Calculated properties

Within LDA on r2SCAN+rVV10 geometries, a free-standing (001) slab of polar orthorhombic (Pca21) ZrO2 with 2 cation layers (P along c, adsorption of 1 OH⁻ on the P+ surface and 1 H⁺ on the P− surface per 27 Å²) (remark: not checked against measurements; it may have no barrier to the lower form; sensitive to the arrangement of H; only metastable) is found to have a vacuum level of the positively polarized surface relative to the negatively polarized surface of 0.34 eV.
Within r2SCAN+rVV10, a free-standing (011) slab of polar orthorhombic (Pca21) Hf0.5Zr0.5O2 with 8 cation layers (c-axis polarization, alternating hafnium and zirconium planes, uptake of 1 NH2⁻ per 37 Å² on the positive face and as many H⁺ on the negative face) (remark: not checked against measurements; sensitive to the arrangement of H) is found to have a vacuum level of the positively polarized surface relative to the negatively polarized surface of 0.93 eV.